Formula  Space group  Case  Method  Result
Sc2V3O8  C2/m  -  DFT (LDA)  N(E) within ~0.4 eV of EF 0.605 states/eV per atom; spin polarisation near the Fermi level 43.67 %; largest local spin magnetic moment μ_spin 1.406 Bohr magnetons
Cu9SbSn2  C2/m  -  HSE12s  N(E) within ~0.4 eV of EF 0.194 states/eV per atom
HfNiSi2  P4/nmm  Au_Ni, substitution level 1/8  DFT-r2SCAN  N(E) within ~0.4 eV of EF 0.570 states/eV per atom
Pt3Cu4Pb  P-1  -  DFT-r2SCAN  N(E) within ~0.4 eV of EF 0.325 states/eV per atom
AlBa2  P-62m  Sn_Al (3-fold site), 11.1% Sn-doped  DFT (LDA)  N(E) within ~0.4 eV of EF 1.178 states/eV per atom
NbRu6Ta2Ti3  P4mm  V_Ru[0] (next to 2 Nb and 6 Ti), 24-atom supercell  TM  N(E) within ~0.4 eV of EF 0.730 states/eV per atom
Ti4Ir2Co  R-3m  neutral Ti vacancy (7-fold site), 28-atom cell  DFT-HSE06  N(E) within ~0.4 eV of EF 0.494 states/eV per atom; spin polarisation near the Fermi level 16.36 %; largest local spin magnetic moment μ_spin 1.842 Bohr magnetons
CoGe2  Fm-3m  -  DFT-PBEsol  N(E) within ~0.4 eV of EF 0.483 states/eV per atom
RhYZn  P31m  Rh_Y[0], 27-atom supercell  DFT-r2SCAN  N(E) within ~0.4 eV of EF 0.461 states/eV per atom
hexagonal SnTi3  -  Pb_Sn, 25% Pb-doped  BLYP  N(E) within ~0.4 eV of EF 1.290 states/eV per atom
Al5Ga  P-3m1  V_Ga[0], 24-atom supercell  DFT-PBEsol  N(E) within ~0.4 eV of EF 0.407 states/eV per atom
hcp Fe  -  Ta_Fe, substitution level 1/36  MVS  N(E) within ~0.4 eV of EF 1.082 states/eV per atom; spin polarisation near the Fermi level -71.98 %; total magnetic moment per cell 97.4 Bohr magnetons; largest local spin magnetic moment μ_spin 2.944 Bohr magnetons